According to r2SCAN+D3(BJ)-ATM, the neutral point defect Va(Se) (site 8 of 8) in ZrTiSn2Se8 (P3m1, no. 156) (supercell of 48 atoms) (remark: doubtful: the moment doesn't fit the electron count, so bands are partly filled on this k-mesh) has a calculated HOMO-LUMO gap of 0.000 eV. According to MACE-MPA-0 (machine-learned potential), Ba2Cu3O5 (Immm) has a lowest optical phonon frequency at Γ (imaginary shown as negative) of 59.63 cm⁻¹. According to r2SCAN+rVV10, Pd2SeS3 (P21, no. 4) has a D(E) averaged from about 0.4 eV below to about 0.4 eV above E_F of 0.128 states/eV per atom. According to r²SCAN, the neutral point defect N(i) in Zr4N3 (I4/mmm, no. 139) (supercell of 35 atoms) has a maximum host-atom displacement of 0.057 angstrom. According to r²SCAN, Cd2ZnS2Te (Imm2, no. 44) has an average volume per atom of 26.3 Å³/atom. At the SevenNet-0 (machine-learned potential) level, the point defect Mn(Zn) in Cd2HgZnTe4 (P-42m, no. 111) (on 1 of 4 sublattice sites) shows a substitution energy of 0.66 eV. At the r2SCAN+rVV10 level, the point defect P(Ge) (next to 3 Si and 1 Sn) in SnGe2Si5 (Pm, no. 6) (on 1 of 8 sublattice sites) shows a substitution energy of 0.33 eV. According to r2SCAN+rVV10, the Ba2NiZn (11-20) surface (R3m, no. 160) (slab thickness = 8.7 Å) has an E_surf of 0.59 J/m².